Compound, System, Method, Remark, Total energy relative to the CaF₂-type structure [meV atom⁻¹]
strontiofluorite (SrF2), "input space group Pnma, No. 62", PET-OMat-S (machine-learned potential), doubtful: a label or description may not fit the structure that was computed, 0.530